gaseous MgCl(NEt2), name: chloro(diethylamido)magnesium | ωB97M-V//ωB97X-D3(BJ) | change in the cation's energy on relaxing from the neutral's geometry -0.23 eV
gaseous BBr, name: boron monobromide | ωB97M-V//ωB97X-D3(BJ) | change in the cation's energy on relaxing from the neutral's geometry -0.26 eV
gaseous Nb(NtBu)(NEt2)2, name: (tert-butylimido)bis(diethylamido)niobium | ωB97M-V//ωB97X-D3(BJ) | change in the cation's energy on relaxing from the neutral's geometry (the cation is rearranged) -0.47 eV | change in the anion's energy on relaxing from the neutral's geometry -0.08 eV
gaseous Sn(CH2SiMe3)Cl3, name: trichloro(trimethylsilylmethyl)tin | ωB97M-V//ωB97X-D3(BJ) (remark: the ion is at best metastable) | change in the cation's energy on relaxing from the neutral's geometry -0.76 eV
gaseous TaFCl4, name: tetrachlorofluorotantalum | ωB97M-V//ωB97X-D3(BJ) | change in the cation's energy on relaxing from the neutral's geometry -1.06 eV | change in the anion's energy on relaxing from the neutral's geometry -0.72 eV
gaseous BeMe, name: methylberyllium | ωB97M-V//ωB97X-D3(BJ) | change in the cation's energy on relaxing from the neutral's geometry -0.03 eV | change in the anion's energy on relaxing from the neutral's geometry -0.01 eV
gaseous GaH2(NHtBu), name: (tert-butylamido)dihydridogallium | ωB97M-V//ωB97X-D3(BJ) | change in the cation's energy on relaxing from the neutral's geometry -0.47 eV
gaseous ZnEt2(PMe3), name: diethyl(trimethylphosphine)zinc | ωB97M-V//ωB97X-D3(BJ) | change in the cation's energy on relaxing from the neutral's geometry -0.98 eV
gaseous Ge(SH)4, name: tetrakis(sulfanyl)germane | ωB97M-V//ωB97X-D3(BJ) | change in the cation's energy on relaxing from the neutral's geometry -0.61 eV
gaseous PCl2, name: phosphorus dichloride | ωB97M-V//ωB97X-D3(BJ) | change in the cation's energy on relaxing from the neutral's geometry -0.19 eV | change in the anion's energy on relaxing from the neutral's geometry -0.24 eV
gaseous BCl3(NHMe2), name: trichloro(dimethylamine)boron | ωB97M-V//ωB97X-D3(BJ) | change in the cation's energy on relaxing from the neutral's geometry (the cation is in loosely held pieces) -0.87 eV
gaseous Ir(C2H4)2, name: bis(ethylene)iridium | ωB97M-V//ωB97X-D3(BJ) (remark: a ground state's spin is unsure; the ion may have a lower form) | change in the cation's energy on relaxing from the neutral's geometry -0.17 eV
gaseous WEtF5, name: ethylpentafluorotungsten | ωB97M-V//ωB97X-D3(BJ) | change in the cation's energy on relaxing from the neutral's geometry -1.37 eV | change in the anion's energy on relaxing from the neutral's geometry -0.47 eV
gaseous BiPh3, name: triphenylbismuth | ωB97M-V//ωB97X-D3(BJ) | change in the cation's energy on relaxing from the neutral's geometry -0.49 eV
gaseous FeCl2(CO)4, name: tetracarbonyldichloroiron | ωB97M-V//ωB97X-D3(BJ) | change in the cation's energy on relaxing from the neutral's geometry -0.27 eV | change in the anion's energy on relaxing from the neutral's geometry -0.75 eV
gaseous AlMe2(OSiMe3), name: dimethyl(trimethylsiloxo)aluminium | ωB97M-V//ωB97X-D3(BJ) | change in the cation's energy on relaxing from the neutral's geometry -0.63 eV
gaseous HfEtCl, name: chloro(ethyl)hafnium | ωB97M-V//ωB97X-D3(BJ) (remark: the spin-orbit correction may lower a closed shell slightly too much) | change in the cation's energy on relaxing from the neutral's geometry (the cation is rearranged) -0.55 eV | change in the anion's energy on relaxing from the neutral's geometry -0.08 eV
gaseous Mo(cod)(CO)3, name: tricarbonyl(1,5-cyclooctadiene)molybdenum | ωB97M-V//ωB97X-D3(BJ) | change in the cation's energy on relaxing from the neutral's geometry -0.30 eV | change in the anion's energy on relaxing from the neutral's geometry -0.19 eV
gaseous GeCl(NH2)2, name: diamidochlorogermanium | ωB97M-V//ωB97X-D3(BJ) | change in the cation's energy on relaxing from the neutral's geometry -1.56 eV | change in the anion's energy on relaxing from the neutral's geometry -0.96 eV
gaseous SnH3(iPr), name: trihydrido(isopropyl)tin | ωB97M-V//ωB97X-D3(BJ) | change in the cation's energy on relaxing from the neutral's geometry (the cation is in loosely held pieces) -1.09 eV
gaseous GeMe3(CH2tBu), name: trimethyl(neopentyl)germane | ωB97M-V//ωB97X-D3(BJ) | change in the cation's energy on relaxing from the neutral's geometry -0.97 eV
gaseous GaMe2(iBu), name: isobutyldimethylgallium | ωB97M-V//ωB97X-D3(BJ) | change in the cation's energy on relaxing from the neutral's geometry -0.97 eV
gaseous ScCl3(NCMe), name: (acetonitrile)trichloroscandium | ωB97M-V//ωB97X-D3(BJ) | change in the cation's energy on relaxing from the neutral's geometry -0.84 eV | change in the anion's energy on relaxing from the neutral's geometry -1.06 eV
gaseous ZrO2, name: zirconium dioxide | ωB97M-V//ωB97X-D3(BJ) | change in the cation's energy on relaxing from the neutral's geometry -0.23 eV | change in the anion's energy on relaxing from the neutral's geometry -0.05 eV